First-principles data

GGA-PBEsol gives HfNbTi2O8 (space group Cmm2) (at 5 gigapascals) a longest O–neighbour distance in the first coordination sphere of 2.060 Å and a (V − V_0)/V_0 of -2.119 %. r²SCAN predicts that HfW2TiO8 (space group Pmmm) has a longest O–neighbour distance in the first coordination sphere of 2.057 Å. GGA-PBE predicts that karrooite (MgTi2O5) (space group Cmcm) has a longest O–neighbour distance in the first coordination sphere of 2.065 Å. rev-vdW-DF2 predicts that Bi2RuFeO6 (space group Pmm2) (remark: doubtful) has a longest O–neighbour distance in the first coordination sphere of 2.267 Å. GGA-PBE predicts that Sn3SiO8 (space group Cmmm) (under biaxial strain of +3% in the (100) plane) has a longest O–neighbour distance in the first coordination sphere of 2.078 Å and a lattice strain perpendicular to the (100) planes of -1.211 %. GGA-PBEsol gives SrCaCo2O5 (space group Pmmm) a longest O–neighbour distance in the first coordination sphere of 1.998 Å. GGA-PBEsol gives HfTiO4 (hafnium titanate) (space group P21/c) (ε_[100] = +2%, uniaxial) a longest O–neighbour distance in the first coordination sphere of 2.098 Å and a mean lateral strain ε_lat of -0.678 %. GGA-PBE predicts that GeSiN2O (space group P21) (-2% biaxial strain in the (100) plane) (remark: doubtful) has a longest O–neighbour distance in the first coordination sphere of 1.774 Å.